DFT results

Q: What does r2SCAN give for a neutral Al vacancy in Ba2AgGa3Al4 in P-4m2 (site 1d at 0 0 0.5, Al-rich)?
A: The E_form is 0.94 eV.

Q: What does r2SCAN give for the (0 1 1) surface plane of alpha-Ba₂P₂O₇ (terminated by half a layer of Ba over O, from the bulk band edges)?
A: The ionization potential is 5.19 eV.

Q: What does r2SCAN give for the (1 0 1) surface plane of LaAg₈Al₄ in I4/mmm (terminated by half a layer of Ag over Ag and Ag₂Al₂)?
A: The vacuum work function is 4.35 eV.

Q: What does HSE06 give for the (0 0 1) surface plane of Ba₅Bi₂O₁₀ in Cc (terminated by half a layer of O over Ba and O, from the bulk band edges)?
A: The ionization potential is 3.81 eV.

Task: estimate the r2SCAN with HSE06 band edges result for interstitial O in CaPdP2O7 in Imma (in the growth that favours it most) (remark: further charges may be stable).
Answer: formation energy at the VBM for charge state -1 4.11 eV and formation energy at the VBM for charge state -2 6.66 eV

Task: estimate the r2SCAN result for Ag/As site exchange in TbAgAs₂ in Pnma (charge: 0).
Answer: close anti-site pair energy 2.30 eV

Q: What does r2SCAN+rVV10 give for the (1 0 0) surface plane of CaMnSb₂ in P4/nmm (terminated by CaMnSb₂ over CaMnSb₂)?
A: The direction-averaged surface stress (tensile positive) is 0.2 N/m.

Task: estimate the r2SCAN result for the (0 1 0) surface plane of CoPd₂Te₂ in Ibam (terminated by Te over Pd).
Answer: change in distance of the outermost Te atoms from the slab midplane on relaxation 0.11 Å